{"formula": "WK2Br6", "sg": "I4/m, #87", "xc": "r2SCAN+U+rVV10", "mean combined spin moment of each W atom and the polarization it induces [Bohr magnetons]": 2}
{"formula": "FeRaF6", "sg": "C2/m, #12", "xc": "r2SCAN+U", "hole effective mass along the b axis [m_0]": 1.6, "hole effective mass at 14° from the normal to the ab plane [m_0]": 1.9, "mh* (14° from a) [m_0]": 43}
{"formula": "IrNa2KCl6", "sg": "R3, #146", "xc": "r2SCAN+rVV10", "first-neighbor distance r(Ir–Cl) [Å]": 2.35, "first-neighbor distance r(Na–Cl) [Å]": 2.70, "first-neighbor distance r(K–Cl) [Å]": 2.95}
{"formula": "In8SrLi4", "sg": "I4/mmm, #139", "xc": "r2SCAN", "imaginary part of the interband dielectric function at 3 eV": 11, "imaginary part of the interband dielectric function at 5 eV": 2.6}
{"formula": "MnCe2N3", "sg": "Immm, #71", "xc": "r2SCAN", "shear modulus μ [GPa]": 105, "E [GPa]": 258, "Poisson ratio (ν)": 0.23, "ρ_calc [g/cm3]": 7.60, "bulk modulus of elasticity [GPa]": 156, "universal elastic anisotropy index": 0.23}
{"formula": "IrPb2TlO8", "sg": "Cmmm, #65", "xc": "r2SCAN", "N(EF) including spin-orbit coupling [per eV per atom]": 0.06}
{"formula": "CaIrAuGa2", "sg": "P4/nmm", "xc": "r2SCAN", "ρλ product along the least favorable axis [×10⁻¹⁶ Ω m²]": 22.8}
{"formula": "RhTe", "sg": "P21/c, #14", "xc": "r2SCAN", "main component Vzz of the EFG tensor at Rh [×10²¹ V/m²]": 2.12, "EFG asymmetry (Rh)": 0.60, "main component Vzz of the EFG tensor at Te [×10²¹ V/m²]": 13.7, "EFG asymmetry (Te)": 0.20}
{"formula": "Hf3PdPt2Zn2Al", "sg": "Amm2", "xc": "r2SCAN", "atomic volume [A^3/atom]": 17}
{"formula": "TlBr3", "sg": "R-3, #148", "xc": "r2SCAN+rVV10", "theoretical direct gap Eg,dir with spin-orbit coupling included [eV]": 1.79}
{"formula": "Mg2AgGaAl", "sg": "P21/m", "xc": "r2SCAN", "elastic tensor component C44 [GPa]": 43.1, "elastic tensor component C55 [GPa]": 6.4, "elastic tensor component C66 [GPa]": 23.8, "elastic tensor component C15 [GPa]": -8.0, "elastic tensor component C25 [GPa]": 4.5, "elastic tensor component C35 [GPa]": 9.1}
{"formula": "AgPd3Ti2", "sg": "P4/mmm, #123", "xc": "r2SCAN", "mean atoms-in-molecules (AIM) charge on Ti [e]": 1.51, "mean atoms-in-molecules (AIM) charge on Pd [e]": -0.99, "mean atoms-in-molecules (AIM) charge on Ag [e]": -0.04}
{"formula": "Sn3In2Mg3", "sg": "C2, #5", "xc": "r2SCAN", "volume-normalised absorption cross-section of a small spherical particle in water over 400–700 nm [μm²/μm³]": 6.6, "volume-normalised absorption cross-section of a small spherical particle in water over 700–1350 nm [μm²/μm³]": 1.8}
{"formula": "MnNbTi2", "sg": "P4/mmm, #123", "xc": "r2SCAN", "CIELAB lightness L*": 80, "CIELAB a* (+ red, − green)": 1, "b* value": -3, "CIELAB chroma C*": 3}
{"formula": "PuSc2YO8", "sg": "Cmmm, #65", "xc": "r2SCAN", "electron effective mass me* along the c direction [m_0]": 7.3, "electron effective mass along a [m_0]": 28, "electron effective mass along the b axis [m_0]": 32}
{"formula": "PuTl2BrCl4", "sg": "R-3m, #166", "xc": "r2SCAN+rVV10", "in-plane (ab) electron effective mass [m_0]": 16}